Calculated properties

Within HSE, BaPdO₃ (space group P6₃mc, No. 186) is found to have an electron band mass of 1.44 m₀.
Ba4Se3Te (space group I4/mmm) was studied in GLLB-SC (remark: doubtful), where its electron band mass equals 0.42 m₀.
Within GLLB-SC, BaSrCl4 (space group R-3m) is found to have an electron band mass of 0.43 m₀.
Within HSEsol, LaNiBi (space group F4̄3m, No. 216) is found to have an electron band mass of 0.43 m₀.
MgCu₂SiS₂TeSe (space group Cm, No. 8) was studied in GGA-PBEsol, where its electron band mass equals 0.22 m₀.
BSeS (space group P1̄, No. 2) was studied in LDA (remark: doubtful), where its electron band mass equals 1.42 m₀.
Ra₄TeSH₄ (space group Cmmm, No. 65) was studied in vdW-DF2, where its electron band mass equals 0.36 m₀.
Within r²SCAN+rVV10, a freestanding sheet of ScSbS₃ (space group P2₁/m, No. 11) (layer count 2) is found to have an electron band mass of 0.55 m₀.
Within r²SCAN, Zn₂MnNbO₆ (space group P1, No. 1) (remark: doubtful) is found to have an electron band mass of 1.06 m₀.
Cu₄SnSiS₆ (space group Cm, No. 8) was studied in HSE12, where its electron band mass equals 0.27 m₀.
ZrOTe (space group P4/nmm, No. 129) was studied in r²SCAN+rVV10, where its electron band mass equals 1.03 m₀.
BiGaO₃ (space group Cm, No. 8) was studied in GGA-PBEsol, where its electron band mass equals 0.37 m₀.
LaAuO (space group R3̄m, No. 166) was studied in r²SCAN+D3(BJ)-ATM, where its electron band mass equals 0.68 m₀.
Bi₄SnSiO₁₀ (space group Cm, No. 8) was studied in r²SCAN, where its electron band mass equals 0.68 m₀.
A freestanding sheet of 2H-WS₂ (thickness 1 layer) was studied in rev-vdW-DF2, where its electron band mass equals 0.32 m₀.
Within TASK, FrAgS (space group Cmcm) is found to have an electron band mass of 0.39 m₀.